DFT results

[r2SCAN] amorphous ternary oxide containing gallium and zinc in a mole ratio of 1 to 2, O atom (bonded to 4 Zn; 2.98 Å from the defect) at an O vacancy holding one H (charge -1; as H on metal; the missing O was bonded to 1 Ga and 2 Zn; nearest metals Zn at 1.4 Å, Ga at 1.6 Å, Zn at 2.3 Å, Zn at 3.2 Å and Zn at 3.3 Å) (remark: such values missed their lab check; a learned potential made the glass; metals trap two of the electrons, and in HSE06 such forms are almost never as stable as charge +1): ¹⁷O quadrupole coupling constant (C_Q) = 1.62 MHz, quadrupole asymmetry parameter η = 0.58
[HSE06 on r²SCAN geometries] SiC (space group #186), interstitial Na atom at the Si-type core of the Frank partial of vacancy character, 4H, 1/4[0001] Burgers vector, ⟨11-20⟩ line, (0001) fault, lowest core configuration found, one defect per 12.3 Å of dislocation line (remark: the same calculation in r2SCAN missed its lab check in Si): E_b to the dislocation (q = +1, E_b > 0 attractive) = 3.69 eV
[r2SCAN] MgAl2O4 (space group Fd-3m), spinel structure, in shear on (111) along [11-2], other stresses relaxed: stored elastic energy under 21% shear deformation = 74.9 meV/atom, stored elastic energy under 24.5% shear deformation = 96.3 meV/atom, stored elastic energy under 28% shear deformation = 119.7 meV/atom, stored elastic energy under 31.5% shear deformation = 145.8 meV/atom
[transition-state theory with Eckart tunneling on r²SCAN-D4//ωB97X-D3(BJ)] reaction of Al(CH3)(NH2)2 with NH3 to form Al(NH2)3 and CH4 in the gas phase (remark: the same calculation in ωB97M-V missed its lab check on rates): log₁₀[k_∞(100 °C)/(cm³ molec⁻¹ s⁻¹)] = -17.5, log₁₀[k_∞(200 °C)/(cm³ molec⁻¹ s⁻¹)] = -16.7, log₁₀[k_∞(300 °C)/(cm³ molec⁻¹ s⁻¹)] = -16.0, log₁₀[k_∞(400 °C)/(cm³ molec⁻¹ s⁻¹)] = -15.5
[LDA] polar o-Hf0.5Zr0.5O2 co-doped on the cation sublattice with La (6.25%) and Ta (6.25%), (001) film, -2% biaxial strain, Hf14Zr14La2Ta2O64 SQS cell, homogeneous polarization switching via the tetragonal phase (remark: not checked against measurements): switching barrier E_b = 32.2 meV per formula unit, energy of the switched state referenced to the as-built state, dopants staying on the same sites = -8.5 meV per formula unit, spontaneous polarisation along c, taken as half the switched charge = 57.6 μC/cm2
[r²SCAN+rVV10//rev-vdW-DF2] CH3COH on Pt(111) (remark: the same calculation in rev-vdW-DF2 missed its lab check): E_form (ref. CH4(g), H2O(g), H2(g)) = 1.24 eV
[r²SCAN+rVV10 on rescaled rev-vdW-DF2 geometries] inward O transport at the C54-TiSi2(131) surface terminated by both Si and Ti, a < b < c, areal density 1.4 O nm⁻², inward hop from the lowest-energy on-surface site to the lowest-energy site no deeper than 2.15 Å (remark: not checked against measurements): overall activation energy (no ZPE) = 2.46 eV
[HSE06] cubic SrTiO3, Pd_Ti (remark: this charge state isn't settled): d_NN(Pd–O) at q = 0 = 1.97 Å, Pd displacement from the ideal lattice site, charge state 0 = 0.00 Å, d_NN(Pd–O) at q = -1 = 1.99 Å, Pd displacement from the ideal lattice site, charge state -1 = 0.00 Å, d_NN(Pd–O) at q = -2 = 2.11 Å, Pd displacement from the ideal lattice site, charge state -2 = 0.00 Å